According to DFT-PBEsol, Gd2V2O7 (P-1) (remark: not the ground state) has an a-axis lattice constant of 6.698 Å, a unit-cell edge length b of 6.794 Å and a unit-cell parameter c of 6.885 Å.
According to DFT-PBEsol, AlVO$_{4}$ (C2/m) has a Hill shear modulus of 83.90 GPa, a Young's modulus E in the Hill approximation of 216.9 GPa, a Poisson's ratio ν$_{H}$ in the Hill approximation of 0.292, a v$_{L}$ (polycrystal) of 8.794 km/s and a S-wave velocity of the polycrystalline material of 4.764 km/s.
According to DFT-PBEsol, the (11$\bar{2}$0) surface plane of Cu$_{3}$Sn (P6$_{3}$/mmc) (5.5 Å film) has a density of states within about 0.2 eV of the Fermi energy of 0.373 states/eV per atom.
According to BEEF-vdW, a neutral N vacancy (next to 2 In, 2 Sc and 2 Y) in YSc4In3N8 (C2/m) (32-atom cell, from the pure elements) (remark: doubtful: it includes the strain energy of another functional's geometry) has an E$_{form}$ of 2.2 eV.